DFT results

RuIr5 in No. 65, under biaxial strain of +1% in the (001) plane / r2SCAN+SOC / density of electronic states g(E) within roughly 0.2 eV on either side of the Fermi level 0.868 states/eV per atom
CuAg in No. 227, keeping the PdAg lattice / HSE12 (remark: doubtful) / density of electronic states g(E) within roughly 0.2 eV on either side of the Fermi level 0.260 states/eV per atom
CrN (chromium nitride) in No. 187 / MS2 / density of electronic states g(E) within roughly 0.2 eV on either side of the Fermi level 0.736 states/eV per atom / average electron speed at the Fermi level 3.387 10⁵ m/s
Pt2Au3 in No. 166, under biaxial strain of +2% in the (0001) plane / PBEsol / density of electronic states g(E) within roughly 0.2 eV on either side of the Fermi level 0.485 states/eV per atom / mean in-plane stress (negative in compression) 4.853 GPa
Hf2Mn3Fe in No. 166, uniaxially strained by +1% along [0001] / PBEsol / density of electronic states g(E) within roughly 0.2 eV on either side of the Fermi level 0.947 states/eV per atom / spin polarization near the Fermi level 4.47 % / max. atomic spin moment ms 1.510 μ_B / energy relative to the unstrained structure 1.011 meV atom⁻¹ / σ_uniaxial (tensile > 0) 2.361 GPa
Pt5Au in No. 123, pressurized to 5 GPa / TM / density of electronic states g(E) within roughly 0.2 eV on either side of the Fermi level 1.429 states/eV per atom
In2CoNiSb2 in No. 160, under biaxial strain of -1% in the (10-10) plane / N12 / density of electronic states g(E) within roughly 0.2 eV on either side of the Fermi level 0.358 states/eV per atom / energy relative to the unstrained structure 1.994 meV atom⁻¹ / mean in-plane stress (negative in compression) -1.624 GPa
Ta2NbC2 in No. 15 / WC / density of electronic states g(E) within roughly 0.2 eV on either side of the Fermi level 0.373 states/eV per atom
InAl3N2As2 in P3m1 / PBEsol / density of electronic states g(E) within roughly 0.2 eV on either side of the Fermi level 0.085 states/eV per atom
Rh2IrSb in I4/mmm, on the lattice of Rh2CoSb / r2SCAN / density of electronic states g(E) within roughly 0.2 eV on either side of the Fermi level 1.341 states/eV per atom / average electron speed at the Fermi level 2.324 10⁵ m/s
Mg3RhGa2 in Immm, +2% uniaxial strain along [100] / PBEsol / density of electronic states g(E) within roughly 0.2 eV on either side of the Fermi level 0.455 states/eV per atom / energy relative to the unstrained structure 0.625 meV atom⁻¹ / σ_uniaxial (tensile > 0) 0.509 GPa
ZrTiMo2N4 in No. 47 / PBEsol / density of electronic states g(E) within roughly 0.2 eV on either side of the Fermi level 0.571 states/eV per atom
LaRhAs in No. 109, under biaxial strain of -2.25% in the (001) plane / SOGGA / density of electronic states g(E) within roughly 0.2 eV on either side of the Fermi level 0.503 states/eV per atom / energy relative to the unstrained structure 7.252 meV atom⁻¹ / mean in-plane stress (negative in compression) -2.494 GPa
ZrNb3N4 in No. 139 / r2SCAN / density of electronic states g(E) within roughly 0.2 eV on either side of the Fermi level 0.455 states/eV per atom
ZrAu3 in No. 194 / AM05 / density of electronic states g(E) within roughly 0.2 eV on either side of the Fermi level 0.665 states/eV per atom
Mg2YFe2 in No. 139 / r2SCAN+SOC / density of electronic states g(E) within roughly 0.2 eV on either side of the Fermi level 0.574 states/eV per atom / max. atomic spin moment ms 2.520 μ_B / maximum absolute m_orb over all atomic sites 0.052 μ_B
TaNbCu3Al3 in No. 99 / r2SCAN / density of electronic states g(E) within roughly 0.2 eV on either side of the Fermi level 0.489 states/eV per atom
YSc2InN in No. 123, +1.5% strain along [110], no Poisson relaxation / r2SCAN / density of electronic states g(E) within roughly 0.2 eV on either side of the Fermi level 0.481 states/eV per atom / energy relative to the unstrained structure 3.048 meV atom⁻¹ / σ_uniaxial (tensile > 0) 3.301 GPa
Ta2NbSb in No. 40 / HSE06 / density of electronic states g(E) within roughly 0.2 eV on either side of the Fermi level 0.269 states/eV per atom
TiNbWN3 in No. 174 / HSE06 / density of electronic states g(E) within roughly 0.2 eV on either side of the Fermi level 0.038 states/eV per atom
Ta2Si3C4Ge in No. 119, (110)-plane biaxial strain: -4.5%, cell clamped out of plane / optB88-vdW / density of electronic states g(E) within roughly 0.2 eV on either side of the Fermi level 0.535 states/eV per atom
V5Zn in No. 65 / LDA / density of electronic states g(E) within roughly 0.2 eV on either side of the Fermi level 1.119 states/eV per atom
Mg4Zn2In in R-3m, on the lattice of Mg4Au2In / HSEsol (remark: doubtful: the k-mesh, or the interpolation on it, may be too coarse) / density of electronic states g(E) within roughly 0.2 eV on either side of the Fermi level 0.327 states/eV per atom
K2NiF4-type Sr2CrO4 / r2SCAN / density of electronic states g(E) within roughly 0.2 eV on either side of the Fermi level 0.395 states/eV per atom / spin polarization near the Fermi level 100 % / max. atomic spin moment ms 1.771 μ_B
MoPt2Ni2 in No. 12 / mBEEF / density of electronic states g(E) within roughly 0.2 eV on either side of the Fermi level 0.759 states/eV per atom
Cu2PdZn4 in No. 139 / LDA / density of electronic states g(E) within roughly 0.2 eV on either side of the Fermi level 0.238 states/eV per atom
MgMoRh2 in No. 123 / v2-sregTM / density of electronic states g(E) within roughly 0.2 eV on either side of the Fermi level 0.697 states/eV per atom
Zr4CuGa in I422 / TM / density of electronic states g(E) within roughly 0.2 eV on either side of the Fermi level 1.021 states/eV per atom
Os2N in No. 194 / HSE06 / density of electronic states g(E) within roughly 0.2 eV on either side of the Fermi level 0.566 states/eV per atom
MgTi4SnC2 in No. 187 / r2SCAN+rVV10 / density of electronic states g(E) within roughly 0.2 eV on either side of the Fermi level 0.421 states/eV per atom
YMnCo4 in F-43m / LDA+U / density of electronic states g(E) within roughly 0.2 eV on either side of the Fermi level 1.432 states/eV per atom / spin polarization near the Fermi level -29.63 % / max. atomic spin moment ms 3.340 μ_B
infinite-layer SrCuO2 in P4/mmm, +1.6% biaxial strain in the (001) plane / LDA (VWN) / density of electronic states g(E) within roughly 0.2 eV on either side of the Fermi level 0.192 states/eV per atom / average electron speed at the Fermi level 6.405 10⁵ m/s